Computed values

With r2SCAN+rVV10, we obtain for ScAg4 in I4/m, no. 87 a ρ_calc of 9.07 g/cm3, an energy relative to competing phases of -15 meV per atom, a cohesive energy (E_coh) of 3.57 eV atom⁻¹ and an electronic DOS g(EF) of 0.35 per eV per atom.